Crystal & Space group & Theory & ΔE_f [eV atom⁻¹] \\
\hline
InCd₂AgS₄ & I4̄2m, #121 & WC & -0.6 \\